{"compound": "Ga2AlP3", "space_group": "Cc", "system": "(010) surface, 17.3 Å film", "method": "DFT-LDA", "remark": "doubtful: it includes the strain energy of another functional's geometry", "γ_surf [J/m²]": 1.08}
{"compound": "Mg2Ga2S5", "space_group": "P-3m1, No. 164", "method": "DFT-LDA", "harmonic mean of the directional hole effective masses [m_e]": 0.744}
{"compound": "β-indium(II) selenide", "system": "sheet, 2-layer slab", "method": "HSE06@PBE", "ionisation energy [eV]": 6.05}
{"compound": "Cu3NbSe3Te", "space_group": "R3m, No. 160", "system": "Sb_Te center, 1-in-4 replacement", "method": "mBJ", "calculated largest gap near EF [eV]": 1.101, "calculated gap between the highest occupied and lowest unoccupied levels [eV]": 0.000}
{"compound": "rock-salt InN", "space_group": "Fm-3m", "system": "Pd substituting for In, 25% Pd", "method": "TASK", "remark": "doubtful: a missing or small moment may come from starting with too little spin, or none", "calculated gap between the highest occupied and lowest unoccupied levels [eV]": 0.000}
{"compound": "Ca6FeN5", "space_group": "P63/mcm", "method": "HSE06 hybrid DFT", "density of states within about 0.4 eV of the Fermi energy [states/eV per atom]": 0.168, "spin polarisation near the Fermi level [%]": 100, "maximum atom-resolved spin moment [Bohr magnetons]": 2.570}
{"compound": "Ba2UCoO6", "space_group": "Fm-3m, No. 225", "method": "MACE-MPA-0 (machine-learned potential)", "bulk modulus [GPa]": 98}
{"compound": "BeCdHgTe3", "space_group": "Cm, No. 8", "system": "(010) surface, 8.7 Å thick film", "method": "HSE06 hybrid DFT", "calculated minimum direct band gap [eV]": 2.150}
{"compound": "L12 VRh3", "system": "Na_V center, 1-in-8 replacement", "method": "HSE06 hybrid DFT", "substitution energy [eV]": 2.98}
{"compound": "LaScNi10", "space_group": "Pmmm", "method": "r2SCAN meta-GGA", "unit-cell edge length a [Å]": 3.932, "lattice parameter b [Å]": 4.817, "lattice parameter c [Å]": 8.396}
{"compound": "Sn2GeSi9", "space_group": "P3m1, No. 156", "system": "neutral v_Sn center (next to 3 Ge and 1 Si), 48 atoms per supercell", "method": "r2SCAN meta-GGA", "density of states within about 0.4 eV of the Fermi energy [states/eV per atom]": 0.159}
{"compound": "MnSe (manganese monoselenide)", "space_group": "P6_3/mmc, No. 194", "system": "(11-20) surface, 9.4 Å thick film", "method": "HISS", "remark": "not the ground state", "maximum atom-resolved spin moment [Bohr magnetons]": 4.457}
{"compound": "Cd4Zn3S6Se", "space_group": "R3m, No. 160", "system": "neutral Cd_i center, 42 atoms per supercell", "method": "r2SCAN meta-GGA", "calculated largest gap near EF [eV]": 1.186, "calculated gap between the highest occupied and lowest unoccupied levels [eV]": 1.186}
{"compound": "ZrSn3Se8", "space_group": "P-1, No. 2", "system": "Cr_Sn center (site 1 of 2), 1-in-6 replacement", "method": "HSE06 hybrid DFT", "remark": "doubtful: the moment doesn't fit the electron count, so bands are partly filled on this k-mesh", "calculated gap between the highest occupied and lowest unoccupied levels [eV]": 0.000, "total magnetic moment per cell [Bohr magnetons]": 2.5, "maximum atom-resolved spin moment [Bohr magnetons]": 3.125}
{"compound": "Sc4Co3Ga", "space_group": "P4/mmm, No. 123", "system": "Pb_Ga center, 1-in-4 replacement", "method": "GGA-PBEsol", "unit-cell edge length a [Å]": 3.108, "lattice parameter c [Å]": 13.11, "⟨dNN⟩ (dopant site, 14-fold coordination) [Å]": 3.083, "volumetric strain based on volume per atom [%]": 2.214}
{"compound": "arsenopyrite-type rhodium diphosphide", "system": "(100) surface, 5.3 Å thick film", "method": "optB88-vdW", "remark": "doubtful", "E_vac − EF [eV]": 5.16}
{"compound": "TaRh6Pt5", "space_group": "Cmmm, No. 65", "method": "r2SCAN meta-GGA", "density of states within about 0.4 eV of the Fermi energy [states/eV per atom]": 1.071}
{"compound": "InGaAsSb", "space_group": "P4mm, No. 99", "system": "(110) surface, 16.1 Å thick film", "method": "DFT-LDA", "density of states within about 0.2 eV of the Fermi energy [states/eV per atom]": 0.340}
{"compound": "Ca2MgS3", "space_group": "P-3m1", "method": "MS0", "remark": "doubtful: it includes the strain energy of another functional's geometry", "formation energy from the elements [eV atom⁻¹]": -2.07}
{"compound": "NiCo3B2", "space_group": "Fmm2, No. 42", "method": "mBEEF", "total magnetic moment per atom [μ_B/atom]": 0.67}
{"compound": "Sr2Bi2O5", "space_group": "P2_1/c, No. 14", "system": "Sb_Bi center, 1-in-8 replacement", "method": "r2SCAN meta-GGA", "substitution energy [eV]": -0.62}
{"compound": "MgHgSi2P4", "space_group": "I-4, No. 82", "system": "In_Mg center, 1-in-8 replacement", "method": "DFT-LDA", "remark": "doubtful: it includes the strain energy of another functional's geometry", "substitution energy [eV]": 1.63}
{"compound": "MoCS", "space_group": "Cmc2_1, No. 36", "system": "(010) surface, 20.2 Å thick film", "method": "r2SCAN-L", "calculated band gap [eV]": 0.00}
{"compound": "Ti5O", "space_group": "C2/c, No. 15", "method": "HSE12", "calculated band gap [eV]": 0.00}
{"compound": "Ca3LaTi4O12", "space_group": "Pm, No. 6", "method": "HSE06 hybrid DFT", "density of states within about 0.4 eV of the Fermi energy [states/eV per atom]": 0.171}
{"compound": "AgCuF3", "space_group": "Pnma, No. 62", "method": "MGGAC", "maximum atom-resolved spin moment [Bohr magnetons]": 0.788}
{"compound": "TaV3Te8", "space_group": "P-6m2, No. 187", "system": "Sb_Te center (site 4 of 4), 1-in-24 replacement", "method": "r2SCAN+rVV10", "remark": "doubtful", "total magnetic moment per cell [Bohr magnetons]": 11.78}
{"compound": "FrAg2CuSe2", "space_group": "C2/m, No. 12", "system": "neutral v_Ag center, 24-atom supercell, elemental reference states", "method": "HSE06 hybrid DFT", "remark": "doubtful: it includes the strain energy of another functional's geometry", "defect formation enthalpy ΔHf [eV]": 1.61}
{"compound": "Fe3B4", "space_group": "Immm", "system": "(010) surface, 7.4 Å film", "method": "GGA-PBEsol", "total magnetic moment per atom [μ_B/atom]": 0.51}
{"compound": "YTaO4 (yttrium orthotantalate)", "space_group": "Pmn2_1, No. 31", "system": "(110) surface, 9.7 Å thick film", "method": "HSE06 hybrid DFT", "remark": "doubtful: the cells may differ in a second way, such as a distortion that only some of them made, so their differences needn't come from the stated change", "conduction band minimum below the vacuum level [eV]": 1.99}
{"compound": "Ba2ZnSn", "space_group": "P2_1/m, No. 11", "method": "PET-OMat-S (machine-learned potential)", "bulk modulus [GPa]": 19}
{"compound": "YCuAs2", "space_group": "I4/mmm, No. 139", "system": "(100) surface, 9.6 Å thick film", "method": "HISS", "calculated band gap [eV]": 0.00}